compound	symmetry	case	method	remark	ΔE<sub>sub</sub> [eV]
Ti<sub>3</sub>Ru	Fm-3m, No. 225	Ta substitutional on Ti (next to 4 Ru and 4 Ti), sublattice concentration 1/24	PET-OMat-S (machine-learned potential)	-	0.10
1T-PtSe2	P-3m1	Ir substituting for Pt, 1 in 18	SevenNet-0 (machine-learned potential)	doubtful: it includes the strain energy of another functional's geometry	0.30
Ba2Au4Sn3Sb	C222	Li substituting for Au (site 1 of 3), 1 in 12	PET-OMat-S (machine-learned potential)	-	0.03
SrMg2AuGa	I4mm	Ag substituting for Mg, 1 in 10	HSE06 hybrid DFT	-	0.20
Bi3AsS3	P21/m	Sn substituting for As, 1 in 4	DFT (PBEsol)	-	1.13
Hg2Zn3SeTe4	Cm	S substituting for Te (site 3 of 4), 1 in 12	PET-OMat-S (machine-learned potential)	-	-0.09
ordered Ge<sub>2.5</sub>Si<sub>1.5</sub>C<sub>3</sub>	Cm, No. 8	As substitutional on Si (site 3 of 3), sublattice concentration 1/9	r2SCAN+SOC	doubtful: it includes the strain energy of another functional's geometry	2.18
Ba3InSe4Br	Fmmm	Cl substituting for Br, 1 in 4	BEEF-vdW	doubtful: it includes the strain energy of another functional's geometry	-0.41
Cu<sub>3</sub>SbS<sub>4</sub>	Pmn2<sub>1</sub>, No. 31	Ge substitutional on Sb, sublattice concentration 1/4	HSE06 hybrid DFT	doubtful: it includes the strain energy of another functional's geometry	-0.58
ordered Mg<sub>0.25</sub>Zn<sub>0.75</sub>S<sub>0.5</sub>Se<sub>0.5</sub>	P3m1, No. 156	Al substitutional on Zn (site 4 of 6), sublattice concentration 1/18	AM05	doubtful: it includes the strain energy of another functional's geometry	0.89
CsCl-type IrAl	-	Sb substitutional on Ir, sublattice concentration 1/16	r2SCAN meta-GGA	-	5.56
LuVO<sub>4</sub>	C2/c, No. 15	Sc substitutional on Lu, sublattice concentration 1/4	DFT (PBEsol)	doubtful: it relaxed to a cell whose proportions differ from the given one's by over 8%	0.65